Simulation summary

Sn3S5 (space group C2/m) | r²SCAN+rVV10 | heat of formation -0.50 eV per atom
Cr2SiOSe4 (space group P-1) | r²SCAN+rVV10 | heat of formation -1.10 eV per atom
triclinic CrMnF7 (space group P-1) | r²SCAN+U+rVV10 | heat of formation -2.66 eV per atom
monoclinic PdMnGe2 (space group C2/m) | r²SCAN | heat of formation -0.20 eV per atom
rhombohedral GaMgCl3 (space group R-3c) | r²SCAN | heat of formation -1.55 eV per atom
Mg3IrO6 (space group R-3) | r²SCAN | heat of formation -2.07 eV per atom
orthorhombic SiNCl (space group Pca2_1) | r²SCAN | heat of formation -1.37 eV per atom
tetragonal ZnRhTa2 (space group P4/mmm) | r²SCAN | heat of formation -0.33 eV per atom
ScIn3O3 (space group P-3m1) | r²SCAN | heat of formation -1.98 eV per atom
cubic Pt6RhY4Ge6 (space group Im-3m) | r²SCAN | heat of formation -1.02 eV per atom
orthorhombic Bi2Se3 | r²SCAN+D4 | heat of formation -0.43 eV per atom; vs lab value: Bi2Se3 (R-3m): formation enthalpy = -140.2 kJ/mol
rhombohedral BiSn2Al (space group R-3m) | r²SCAN+rVV10 | heat of formation 0.17 eV per atom
rhombohedral IrFe (space group R-3m) | r²SCAN | heat of formation -0.12 eV per atom
trigonal CsAlPO4F (space group P3) | HSEsol | heat of formation -2.87 eV per atom
tetragonal ZrBaO2 (space group P4mm) | r²SCAN | heat of formation -2.95 eV per atom
monoclinic NbSc2O5 (space group C2/m) | r²SCAN | heat of formation -3.36 eV per atom
triclinic MgGeO3 (space group P-1), spin-paired calculation | r²SCAN | heat of formation -2.14 eV per atom; vs lab value: MgGeO3 (phase not stated): formation enthalpy = -1208.3 kJ/mol (298 K)
orthorhombic OsTc4Re4Ge (space group Amm2) | r²SCAN | heat of formation -0.02 eV per atom
CO2 (space group Pbcn) | r²SCAN | heat of formation -1.35 eV per atom
orthorhombic TcPbO3 (space group Imma) | HSE06 | heat of formation -1.35 eV per atom
monoclinic OsO3 (space group P2_1/c) | r²SCAN+rVV10 | heat of formation -0.99 eV per atom
orthorhombic Mn3SiC (space group Cmcm) | r²SCAN | heat of formation -0.23 eV per atom
triclinic AlCu5La12Si3S28 (space group P1) | rev-vdW-DF2 | heat of formation -1.71 eV per atom
orthorhombic TiPtYTe5 (space group Pmmn) | r²SCAN+rVV10 | heat of formation -0.84 eV per atom
monoclinic WRuO5 (space group C2) | r²SCAN+rVV10 | heat of formation -1.82 eV per atom
tetragonal W5Si3 | r²SCAN | heat of formation -0.16 eV per atom; vs lab value: formation enthalpy = -0.2521 eV/atom (298 K)
Y2C3Sb (space group C2/m), no spin | r²SCAN+rVV10 | heat of formation -0.57 eV per atom
orthorhombic Al2N (space group Pmn2_1) | r²SCAN | heat of formation -1.04 eV per atom
monoclinic Tm2GeTe4 (space group P2/c) | r²SCAN+rVV10 | heat of formation -1.13 eV per atom
orthorhombic CrGaMnCoN4 (space group Pmn2_1) | r²SCAN | heat of formation -0.46 eV per atom
monoclinic Mo4C (space group P2_1/c) | r²SCAN | heat of formation -0.03 eV per atom
Bi4As2S3 (space group P-3m1) | r²SCAN+rVV10 | heat of formation -0.24 eV per atom